When perovskite barium zirconium sulfide (space group Pnma) (element: Ba) is calculated with r²SCAN, harmonic, the r2SCAN rms vibrational amplitude of Ba per Cartesian direction at 298 K is 0.101 Å.